Computed values

Task: estimate the MACE-MPA-0 (machine-learned potential) result for W3Ti (space group Pm-3n).
Answer: enthalpy of formation 0.11 eV per atom

Q: What does optB88-vdW give for Ti2Ru (space group I4/mmm) (remark: doubtful: it includes the strain energy of another functional's geometry)?
A: The enthalpy of formation is -0.54 eV per atom.

Q: What does WC give for ordered Mg₀.₅Hg₀.₅SiP₂ (space group I4̄)?
A: The enthalpy of formation is -0.29 eV per atom.

Task: estimate the optPBE-vdW result for ordered MoS₁.₅Te₀.₅ (space group Pm).
Answer: enthalpy of formation -0.80 eV per atom

Q: What does SCAN give for MgInAlTe₄ (space group I4̄) (remark: doubtful: it includes the strain energy of another functional's geometry)?
A: The enthalpy of formation is -0.61 eV per atom.

Task: estimate the HSE06 result for V₂WNb₂ (space group R3̄m) (remark: doubtful: it includes the strain energy of another functional's geometry).
Answer: enthalpy of formation 0.03 eV per atom

Task: estimate the PBEsol+D3 result for Mg3In2O6 (space group R3m).
Answer: enthalpy of formation -2.31 eV per atom

Task: estimate the MACE-MPA-0 (machine-learned potential) result for VRhCo₄ (space group F4̄3m).
Answer: enthalpy of formation -0.06 eV per atom

Task: estimate the OFR2 result for Hf₂TiNbN₄ (space group P3m1) (remark: doubtful: it includes the strain energy of another functional's geometry).
Answer: enthalpy of formation -1.77 eV per atom

Task: estimate the PBEsol result for CaHfN₂ (space group I4₁/amd).
Answer: enthalpy of formation -1.66 eV per atom

Q: What does RPA@r2SCAN give for Ta₃Ru (space group P4/mmm)?
A: The enthalpy of formation is -0.29 eV per atom.

Task: estimate the SevenNet-0 (machine-learned potential) result for W3Co (space group Pm-3n).
Answer: enthalpy of formation -0.03 eV per atom

Q: What does r2SCAN+rVV10 give for Cd₃Hg₃Se₂TeS₃ (space group Cm)?
A: The enthalpy of formation is -0.46 eV per atom.

Task: estimate the r2SCAN result for ordered GaAs₀.₇₅P₀.₂₅ (space group P4̄3m).
Answer: enthalpy of formation -0.47 eV per atom

Task: estimate the r2SCAN result for ScInSSe (space group R3m) (remark: doubtful: it includes the strain energy of another functional's geometry).
Answer: enthalpy of formation -1.43 eV per atom

Q: What does PBEsol give for Cs₂SiCl₄Br₂ (space group I4/mmm)?
A: The enthalpy of formation is -1.57 eV per atom.

Task: estimate the r2SCAN result for Sc₃Mo (space group Immm).
Answer: enthalpy of formation 0.17 eV per atom

Q: What does r2SCAN give for Cd3S2Te (space group I-4m2)?
A: The enthalpy of formation is -0.69 eV per atom.

Q: What does LDA give for Ti₃Nb₃Ir₂ (space group Pmm2) (remark: doubtful: it includes the strain energy of another functional's geometry)?
A: The enthalpy of formation is -0.52 eV per atom.

Q: What does r2SCAN give for TlMgAlCl₆ (space group P312)?
A: The enthalpy of formation is -1.78 eV per atom.

Task: estimate the vdW-DF result for NbMoPtAl₅ (space group Pmm2) (remark: doubtful: it includes the strain energy of another functional's geometry).
Answer: enthalpy of formation -0.45 eV per atom

Task: estimate the r2SCAN+D4 result for RbZn2BO3Br2 (space group R32).
Answer: enthalpy of formation -1.98 eV per atom

Task: estimate the r2SCAN+D3(BJ) result for LuSc₃C₂F₄ (space group Cm).
Answer: enthalpy of formation -2.71 eV per atom

Q: What does r2SCAN give for TiSi₃C₄ (space group R3m)?
A: The enthalpy of formation is -0.28 eV per atom.